Calculated properties

We ran r2SCAN on r2SCAN+rVV10 geometries on a surface O atom (bonded to H and Ga, and to In of the adsorbate; donating an H bond to O; 1.7 Å below the adsorbate-free surface's top heavy atom) beside the adsorbed product of the step O-In(NMe2)2* + H2O → O-In(NMe2)(OH)* + HNMe2 (earlier: In(NMe2)3 monomer binds at O-H and loses NMe2 as HNMe2) on InGaZnO4 (amorphous, 6.9 surface OH per nm²) (adsorbed at an areal density of 0.86/nm²) (remark: one small patch, and a learned potential made the glass; the surface is metastable, as it has a lower form; the product may have lower forms) and found that its Bader effective charge of oxygen in the ground state is -1.34 e and its QTAIM charge of O in the presence of the core hole, including the hole's charge is -0.85 e. We ran r²SCAN on an O atom (bonded to 2 Al at 1.86 to 1.91 Å and 2 Mo at 2.10 to 2.37 Å; 1.7 Å into the amorphous Al2O3 from the electrode's outer plane) in a stack of amorphous Al2O3 between Mo(110) electrodes with 6.2 more O per nm² (remark: one small model of the interface; the stack has a lower, rebuilt form) and found that its Bader atomic charge Q_B(O) in the electronic ground state is -1.53 e and its electron gain Δn at the core-hole site (bands within ~1 eV of E_F) is -0.01. When a surface O atom (bonded to H and Ga, and to Ga of the adsorbate; donating an H bond to O; 0.4 Å below the adsorbate-free surface's top heavy atom; one of 2 alike) beside the adsorbed product of the step (O)2GaEt* + H2O → (O)2Ga(OH)* + C2H6 (earlier: GaEt3 binds at O-H and loses Et as C2H6, then the grafted group loses Et as C2H6 to another O-H) on (010)-oriented β-Ga2O3 with a hydroxylated surface (terminal OH: 5.8 × 10¹⁴ cm⁻², bridging OH: 5.8 × 10¹⁴ cm⁻²) (adsorbed at an areal density of 0.73/nm²) is calculated with r2SCAN on r2SCAN+rVV10 geometries (remark: the product may have lower forms), the Bader effective charge of oxygen in the ground state is -1.30 e and the QTAIM charge of O in the presence of the core hole, including the hole's charge is -0.86 e. When a C–C defect pair (CO–CO) in m-ZrO2 (q = +2, 3-fold coordinated O site, host O–Zr bond lengths 2.05–2.16 Å) is calculated with r²SCAN, the mean Bader charge per atom for 3 O atoms lying 3.2 Å from the defect center is -1.35 e, the Bader effective charge of an individual Zr atom at a distance of 3.3 Å from the defect center is 2.65 e, the Bader effective charge of an individual O atom at a distance of 3.6 Å from the defect center is -1.30 e, the Bader effective charge of an individual O atom at a distance of 3.9 Å from the defect center is -1.33 e and the Bader effective charge of an individual O atom at a distance of 4.0 Å from the defect center is -1.33 e. We ran r²SCAN on a C–H defect pair (C_O–H_i) in bixbyite In2O3 (defect charge of +1) and found that its Bader effective charge of an individual O atom at a distance of 2.0 Å from the defect center is -1.18 e, its Bader effective charge of an individual In atom at a distance of 2.2 Å from the defect center is 1.69 e, its In QTAIM charge (single atom, 2.4 Å from the defect centre, lower-valued of 2 site types there) is 1.80 e, its Bader charge on a single In atom at 2.4 Å from the defect centre, the higher of 2 distinct values there is 1.87 e, its mean Bader charge per atom for 3 O atoms lying 3.0 Å from the defect center is -1.28 e and its Bader effective charge of an individual In atom at a distance of 3.0 Å from the defect center is 1.87 e. We ran r²SCAN on interstitial O in wurtzite AlN [P63mc] (charge 0, atom: O with 1 N at 1.47 Å and 2 Al at 1.73 to 1.83 Å, part of the defect) and found that its ground-state partial charge on oxygen from Bader analysis is -1.13 e. When a surface O atom (bonded to Si, and to Xe of the adsorbate; 0.8 Å below the adsorbate-free surface's top heavy atom) beside reacted XeF2 (split into FXe (on O) and F (on Si)) on dried amorphous SiO2, with strained, exposed Si and 1.4 free OH per nm² (coverage 0.69 per nm²) is calculated with r2SCAN on r2SCAN+rVV10 geometries (remark: one small patch, and a learned potential made the glass; the surface is metastable, as it has a lower form; other products may be lower), the Bader effective charge of oxygen in the ground state is -1.29 e and the QTAIM charge of O in the presence of the core hole, including the hole's charge is -0.79 e. We ran r2SCAN on r2SCAN+rVV10 geometries on an O atom (in Cl3MoO; bonded to Mo, and to Al of the surface) of reacted MoOCl4 (split into Cl3MoO (on Al and Ru) and Cl (on Al and Ru)) on clean (110) surface of RuAl (adsorbed at an areal density of 1.00/nm²) (remark: other products may be lower) and found that its Bader effective charge of oxygen in the ground state is -1.12 e, its QTAIM charge of O in the presence of the core hole, including the hole's charge is -0.77 e and its screening electrons gained by the adsorbate with the core hole (Bader count, which overstates charge transfer) is 0.82.